crystal, symmetry, case, theory, result
HgZn2S2Te, "Imm2, No. 44", -, r²SCAN, lowest zone-center optical phonon frequency (negative if imaginary) 26.29 1/cm; mean phonon thermal conductivity κph at a temperature of 300 K 1.523 W/m·K; average κL at 300 K (isotopically pure) 1.542 W/m·K
Pb4SnS3Se2, "Imm2, No. 44", -, GGA-PBEsol, lowest zone-center optical phonon frequency (negative if imaginary) -82.55 1/cm
Cu3TaS2Te2, "Cmm2, No. 35", -1.5% uniaxial strain along [010], r²SCAN, lowest zone-center optical phonon frequency (negative if imaginary) 69.53 1/cm; ⟨ε∞⟩ 7.290; directionally averaged long-wavelength refractive index 2.700
LaCuGa2Al, "I-4m2, No. 119", -, HSE, lowest zone-center optical phonon frequency (negative if imaginary) 70.54 1/cm
MoTi5N6, P4/mmm, -, PET-OMat-S (machine-learned potential), lowest zone-center optical phonon frequency (negative if imaginary) -107.0 1/cm
TaRh, "P4/mmm, No. 123", -, PET-OMAD-S (machine-learned potential), lowest zone-center optical phonon frequency (negative if imaginary) 140.4 1/cm
Be3Hg2ZnS6, "P3m1, No. 156", -1.2% biaxial strain in the (0001) plane, PET-OMat-S (machine-learned potential), lowest zone-center optical phonon frequency (negative if imaginary) -27.29 1/cm
BeZn2Te3, "P3m1, No. 156", at 2 GPa, HSE, lowest zone-center optical phonon frequency (negative if imaginary) 39.91 1/cm
MoGeO2, "C2/m, No. 12", "-3% biaxial strain in the (010) plane, other dimensions held", r²SCAN, lowest zone-center optical phonon frequency (negative if imaginary) 71.31 1/cm
ScCu5, "F-43m, No. 216", -, PET-OMat-S (machine-learned potential), lowest zone-center optical phonon frequency (negative if imaginary) 74.39 1/cm
C15 LaRu2, -, -, optPBE-vdW, lowest zone-center optical phonon frequency (negative if imaginary) -62.85 1/cm
Sc2YAlN4, "P3m1, No. 156", -, LDA+SOC, lowest zone-center optical phonon frequency (negative if imaginary) 136.0 1/cm
PtInSi, F-43m, -, PET-MAD-S 1.6 (machine-learned potential), lowest zone-center optical phonon frequency (negative if imaginary) 165.2 1/cm
ZnAlBTe4, "I-4, No. 82", -, SevenNet-0 (machine-learned potential), lowest zone-center optical phonon frequency (negative if imaginary) 50.88 1/cm
HgP2, Pna21, "+1.5% uniaxial strain along [001], other dimensions held", GGA-PBEsol, lowest zone-center optical phonon frequency (negative if imaginary) 41.51 1/cm
W2AlC, P63/mmc, -0.75% biaxial strain in the (10-10) plane, PET-MAD-S 1.6 (machine-learned potential), lowest zone-center optical phonon frequency (negative if imaginary) 53.76 1/cm